DFT results

With r²SCAN+rVV10, we obtain for Gd–Si co-doped polar o-phase HfO₂ (Pca2_1) with Gd on 12.5% and Si on 6.25% of cation sites, compensated by vacancies on 3.12% of O sites (relaxed lattice parameters and positions (zero stress), one Hf₂₆Gd₄Si₂O₆₂ SQS, no configurational averaging) (remark: the polar phase is strongly distorted; functionals disagree widely) a one third of the trace of the static dielectric tensor at fixed strain of 34.7, a static dielectric constant along the long a axis at fixed strain of 19.0, a static relative permittivity ε_r along the b axis at constant strain of 33.7 and a static dielectric constant along the polar c axis at fixed strain of 51.3.